Computed values

Q: What does HSE06 give for a V(Mg)⁰ center in MgAu₃Cu [C2/c] (30-atom simulation cell)?
A: The density of electronic states g(E) within roughly 0.4 eV on either side of the Fermi level is 0.252 states/eV per atom.

Q: What does v2-sregTM give for Ir substituting for Rh in MgRh2 [Fd-3m] (1 in 16)?
A: The density of electronic states g(E) within roughly 0.4 eV on either side of the Fermi level is 0.969 states/eV per atom.